BaMgZn3 (#131); r²SCAN; enthalpy of formation: -0.15 eV atom⁻¹
Zr2VRu5B2 (#127); r²SCAN; Bader volume averaged over Zr sites: 12.1 Å^3; Bader volume averaged over V sites: 9.7 Å^3; Bader volume averaged over Ru sites: 16.6 Å^3; Bader volume averaged over B sites: 7.8 Å^3
C14H8O3 (#15); r²SCAN+rVV10; C–H nearest-neighbor distance: 1.08 Å; C–O nearest-neighbor distance: 1.21 Å; smallest carbon–carbon separation d_min: 1.39 Å
Sc6P5Se (#12); r²SCAN; Bader volume averaged over Sc sites: 10.6 Å^3; Bader volume averaged over P sites: 27.4 Å^3; Bader volume averaged over Se sites: 27.8 Å^3
SrPd3Hf4O12 (#204); r²SCAN; n(Pd 4d) per atom summed over filled states: 8.6; normalized first moment of the occupied Pd 4d projected density of states about the VBM: -1.75 eV; n(Hf 5d) per atom summed over filled states: 1.7; normalized first moment of the occupied Hf 5d projected density of states about the VBM: -4.49 eV; n(O 2p) per atom summed over filled states: 5.0; normalized first moment of the occupied O 2p projected density of states about the VBM: -3.66 eV
ZnMn2SnO6 (#146); r²SCAN+U; valence band effective density of states N_v at room temperature: 8.9e+19 per cm³; spacing between the uppermost valence band and the next one of like spin: 0.20 eV; depth of the opposite-spin valence-band top below the VBM: 1.70 eV
Ba4N2F (#166); r²SCAN+rVV10; Bader volume averaged over Ba sites: 34.4 Å^3; Bader volume averaged over N sites: 19.7 Å^3; Bader volume averaged over F sites: 16.2 Å^3
ScIn2Al (P4/mmm); r²SCAN; volume-normalised absorption cross-section of a small spherical particle in water over 400–700 nm: 12 μm²/μm³; volume-normalised absorption cross-section of a small spherical particle in water over 700–1350 nm: 3.7 μm²/μm³
La2Ni2ZnGa3 (#65); r²SCAN; unscreened Drude plasma energy: 3.70 eV; lowest principal unscreened plasma frequency: 2.82 eV; lowest bulk plasmon energy: 13.16 eV; plasmonic figure of merit −ε′/ε″ at 633 nm: 0.11; absorptance averaged over the solar spectrum in the opaque limit: 44 %; luminous transmittance T_lum for a 10 nm thin film: 30 %
ScPt6Cu5 (#10); r²SCAN; enthalpy of formation: -0.43 eV atom⁻¹
Na4Ga3Si3O12Cl (#218); r²SCAN; B/G: 2.40; speed of sound (longitudinal): 5.73 km/s; transverse elastic wave velocity v_t: 2.97 km/s; mean acoustic wave velocity: 3.32 km/s; Debye temperature θ_D: 396 K; κ_ph,min: 1.0 W/(m·K)
Sc5Co2Sb (I4/mcm); r²SCAN; absolute value of the nuclear quadrupole coupling constant of antimony: 104 MHz; Sb NQR frequency ν_NQR (highest line): 31.2 MHz
Ag6AlSb (#123); r²SCAN; smallest silver–silver separation d_min: 2.85 Å; Ag–Al nearest-neighbor distance: 2.85 Å; Ag–Sb nearest-neighbor distance: 2.92 Å
BaAu11In (#12); r²SCAN; Bader volume averaged over Ba sites: 23.7 Å^3; Bader volume averaged over Au sites: 20.2 Å^3; Bader volume averaged over In sites: 15.5 Å^3
boron monosulfide (BS) (#160); r²SCAN+rVV10 shifted to the HSE06 gap; direct absorption onset at α = 1 μm⁻¹: 4.25 eV; theoretical blueshift of the absorption onset from the bandgap: 1.30 eV; direct absorption onset at α = 10 μm⁻¹: 4.74 eV; direct contribution to the absorption coefficient at 589 nm: 0.00 per μm; ideal solar cell efficiency η (thickness L = 0.5 μm, direct absorption): 0.0 %
Sc2HfFe (#62); r²SCAN; Bader volume averaged over Sc sites: 13.3 Å^3; Bader volume averaged over Hf sites: 26.4 Å^3; Bader volume averaged over Fe sites: 27.9 Å^3